Simulation summary

At the r²SCAN ΔSCF on r²SCAN+rVV10 geometries level, a Hf atom (in Br2HHfO; bonded to O and 2 Br, and to 2 O of the surface) of the adsorbed product of the step O-HfBr3* + H2O → O-HfBr2(OH)* + HBr (earlier: HfBr4 binds at O-H and loses Br as HBr) on (101)-oriented α-cristobalite SiO2 with a single-silanol surface concentration of 4.9 × 10¹⁴ cm⁻² (adsorbed at an areal density of 0.61/nm²) (remark: not checked against measurements; the product may have lower forms; less sure for a transition metal in a compound) shows a core-level Hf 4f7/2 binding-energy shift (relative to Hf bonded to 4 Br in gaseous HfBr4) of -1.33 eV, an initial-state part of the Hf 4f7/2 shift (relative to Hf bonded to 4 Br in gaseous HfBr4) of -1.16 eV and a final-state (screening) part of the Hf 4f7/2 shift (relative to Hf bonded to 4 Br in gaseous HfBr4) of -0.17 eV. According to r²SCAN ΔSCF on r²SCAN+rVV10 geometries, a Hf atom (in C11H13Hf; bonded to 11 C, and to O of the surface) of the adsorbed product of the step O-H* + HfCp2Me2 → O-Hf(C5H5)2Me* + CH4 on monoclinic HfO2(-111) hydroxylated to 2.3 bridged and 2.3 terminal OH groups/nm² (adsorbed at an areal density of 0.76/nm²) (remark: its lab check passed, but had no case like this; the product may have lower forms; less sure for a transition metal in a compound) has a core-level Hf 4f7/2 binding-energy shift (relative to the substrate's own line) of -0.65 eV, an initial-state part of the Hf 4f7/2 shift (relative to the substrate's own line) of -0.52 eV and a final-state (screening) part of the Hf 4f7/2 shift (relative to the substrate's own line) of -0.13 eV. At the PBEsol ΔSCF on r²SCAN+rVV10 geometries level, a Hf atom (bonded to 4 Cl, and to Ge of the surface) of intact adsorbed HfCl4 on p(2×2) asymmetric-dimer reconstruction of clean Ge(100) (adsorbed at an areal density of 0.78/nm²) (remark: not checked against measurements; less sure, as electrons probably drifted into a level that the hole pulls down; less sure for a transition metal in a compound) shows a core-level Hf 4f7/2 binding-energy shift (relative to Hf bonded to 4 Cl in gaseous HfCl4) of -2.81 eV. According to HSE06 ΔSCF on r²SCAN+rVV10 geometries, a Hf atom (bonded to 3 N and 5 C, and to O of the surface) of intact adsorbed HfCp(NMe2)3 on bare amorphous InGaZnO4 substrate (adsorbed at an areal density of 0.86/nm²) (remark: not checked against measurements; one small patch, and a learned potential made the glass; less sure for a transition metal in a compound) has a core-level Hf 4f7/2 binding-energy shift (relative to Hf bonded to 3 N and 5 C in gaseous HfCp(NMe2)3) of 1.45 eV. At the RPBE ΔSCF on r²SCAN+rVV10 geometries level, a Hf atom (in C6H18HfN3; bonded to 3 N, and to O and 2 Ru of the surface) of the adsorbed product of the step Hf(NMe2)4 → Hf(NMe2)3* + NMe2* on O-precovered Ru(0001) (0.25 ML, hcp sites, 2×2) (adsorbed at an areal density of 0.99/nm²) (remark: not checked against measurements; the product may have lower forms; less sure for a transition metal in a compound) shows a core-level Hf 4f7/2 binding-energy shift (relative to Hf bonded to 4 N in gaseous Hf(NMe2)4, after adding the adsorbate-free surface's work function) of 0.01 eV.